First-principles data

orthorhombic LaRh2Zn5 (Immm, #71), (010)-oriented surface, 3.7 Å thick film
functional: PBEsol
remark: doubtful
density of states within about 0.2 eV of the Fermi energy: 0.370 states/eV per atom

cubic BaCaZnIn (F-43m, #216), (110)-oriented surface, 11.1 Å thick film
functional: BEEF-vdW
remark: doubtful
density of states within about 0.2 eV of the Fermi energy: 0.803 states/eV per atom